Calculated properties

* Al3Ga3In2Sb8 [P1], neutral point defect V(Al) (site 1 of 3), 32 atoms per supercell: r2SCAN+D3(BJ)-ATM calculated maximum gap around the Fermi energy 0.251 eV, calculated highest occupied to lowest unoccupied eigenvalue gap 0.000 eV
* Al2As6Ga3In [Pm]: TASK calculated maximum gap around the Fermi energy 1.512 eV, calculated highest occupied to lowest unoccupied eigenvalue gap 1.512 eV